DFT results

## HfTiO4 in Pm
DFT-r2SCAN results
mean atomic volume: 10.3 Å3/atom

## rhombohedral Ru₂Te₃ in R3̄
DFT-r2SCAN results
mean atomic volume: 22.8 Å3/atom

## InGaSe2 in Fd-3m
PET-OMat-S (machine-learned potential) results
K_0: 39 GPa

## cubic GaRh₃ in Fm3̄m
DFT-r2SCAN results
ρ_calc: 11.12 g/cm^3
mean distance to the closest neighbouring atom: 2.638 Å
unit-cell edge length a: 6.091 Å
mean bond length between the Rh site and its 8 nearest neighbours: 2.638 Å

## tetragonal AgHfZr in P4/mmm
DFT-r2SCAN results
ρ_calc: 10.04 g/cm^3
mean distance to the closest neighbouring atom: 3.011 Å
unit-cell edge length a: 3.231 Å
lattice constant c: 11.96 Å
shortest interatomic distance involving Ag: 2.988 Å

## rhombohedral Co₃CuPt in R3m, under an applied pressure of 7.5 GPa
DFT-PBEsol results
mean atomic volume: 11.5 Å3/atom

## monoclinic Cu₄HfSe₆Zr in Pm, uniaxial [010] strain of +0.8%
r2SCAN+D3(BJ) results
strain energy: 0.451 meV/atom
uniaxial stress σ (positive in tension): 0.925 GPa

## monoclinic AgAuIn₆Ni₄ in P2/m
BEEF-vdW results
formation energy per atom: -0.07 eV/atom

## BaMoPO6 in P312
MACE-MPA-0 (machine-learned potential) results
mean atomic volume: 14.2 Å3/atom

## trigonal Co₄Fe₃Sn₂ in P3̄m1
DFT-HSE06 results
mean atomic volume: 13.6 Å3/atom

## monoclinic As₄B₂Ga₃Sb in Cm, constrained to the In₃B₂As₄Sb lattice
GW (G₀W₀@r2SCAN) results
theoretical band gap E_g: 0.76 eV

## Sc6P2SbAs3 in Cm
DFT-PBEsol results
formation energy per atom: -1.36 eV/atom